[r2SCAN] tetragonal LuCo2B2 in I4/mmm, (001) surface plane, another cut, no spin: workfunction = 2.1 eV
[r2SCAN+U] rhombohedral V2(PO4)3 in R-3: theoretical direct band gap = 0.62 eV
[HSE06] triclinic NaLiAl3SbTe4 in P1: theoretical bandgap energy = 2.7 eV
[r2SCAN] triclinic La12UIr5O36 in P-1: max. atomic moment = 1.12 μ_B, magnetic polarization J = 0.04 T, FM stabilisation energy against the most favourable competing order = -15 meV per magnetic atom
[r2SCAN] Ca2HfSiO6 in P21/c: rigidity modulus = 116 GPa, tensile modulus = 293 GPa
[r2SCAN] Ca4Ni3O10 in P21/c: E_f = -2.1 eV atom⁻¹
[r2SCAN] C15 NbCo2, interstitial H: binding energy (BE) of one additional H atom = -0.15 eV, excess volume of the cell with one added H atom over the pristine cell = 3.2 Å³, ΔM_tot of the cell on adding one H atom = 0.52 μ_B, total moment difference M_tot(host) − M_tot(host + one H atom) = -0.52 μ_B
[r2SCAN] monoclinic Th2SiO6 in C2/c: net magnetization = 0.0 Bohr magnetons per atom
[r2SCAN] trigonal HfSeS in P3m1: E_f = -1.7 eV atom⁻¹
[r2SCAN+D4] 1T-platinum ditelluride: ρ_calc = 9.91 g/cm3, energy relative to the most stable decomposition products = -81 meV/atom, electronic DOS g(EF) = 0.40 per eV per atom [measured: density = 9.8 g/cm³ (CdI2 type, single crystal, slightly Pt-deficient, trace S, hydrostatic weighing)]
[r2SCAN] orthorhombic Ca2Mg in Fddd: theoretical bandgap energy = 0.0 eV
[r2SCAN+rVV10] TeSe in P3121: volume per atom = 30 Å³/atom
[r2SCAN] trigonal MoIr2Pt6 in P-31m, (0001) surface plane: workfunction = 5.3 eV
[HSE06] Bi3Ga5O12 in Ia-3d: theoretical direct band gap = 4.59 eV
[r2SCAN] cubic AgCd3O4 in Pm-3m, (100) surface plane: surface energy = 0.7 J m⁻²
[r2SCAN+rVV10] K2Zn13Te14 in Cmm2: net magnetization = 0.0 Bohr magnetons per atom
[r2SCAN+rVV10] Pt2Si in I4/mmm, (112) surface: workfunction = 5.3 eV [measured: Pt2Si (I4/mmm): work function = 5.6 eV]
[r2SCAN] C40 titanium disilicide in P6222: area-averaged γ of the equilibrium crystal shape (ECS) = 1.65 J m⁻², Wulff shape flatness = 1, elongation of the equilibrium crystal shape = 1.09, sphericity (Wulff construction) = 0.93, 5 nm particle formation energy = -0.324 eV atom⁻¹
[HSE06] Li2Ga2SiTe2S4 in I-42d: theoretical bandgap energy = 3.4 eV
[r2SCAN] cubic CuZr4Se4S4 in F-43m: rigidity modulus = 33 GPa, tensile modulus = 84 GPa
[r2SCAN+rVV10] tetragonal AgCuAl2S4 in I-4, (312) surface plane: surface energy = 0.8 J m⁻²
[HSE06 with spin-orbit coupling] monoclinic RbKCu2Te2 in P2/m: theoretical bandgap energy = 1.3 eV
[r2SCAN+rVV10] orthorhombic ZnAl2SiN4 in Pmn21: net magnetization = 0.0 Bohr magnetons per atom
[r2SCAN] tetragonal Ca2HfO4 in P4122: net magnetization = 0.0 Bohr magnetons per atom